Crystal; System; Theory; Remark; log10 of the ZPE-corrected reverse rate constant in s⁻¹ at 125 °C; log10 of the ZPE-corrected reverse rate constant in s⁻¹ at 400 °C
intact Si–O bond near the interface of amorphous SiO2 on a β-Ga2O3(-201) substrate; 1.7 Å into the amorphous SiO2 from interface 1, total charge 0, reaction: Si-O + H2O → Si-OH + H-O; r2SCAN + transition-state theory with a kT/h prefactor; "one path at one site in one model; the bonds that change differ from those named; not checked against measurements"; -2.0; 4.3
O vacancy near the interface of orthorhombic Hf0.5Zr0.5O2(100) on amorphous SiO2; 1.8 Å into the amorphous SiO2 from interface 1, total charge 0, reaction: Si-Si + HF → Si-F + H-Si; RPBE + transition-state theory with a kT/h prefactor; "one path at one site in one model; an end point may not be fully relaxed; may include a change elsewhere in the stack; the path dips below its end; the products have a lower arrangement; not checked against measurements"; -1.0; 4.9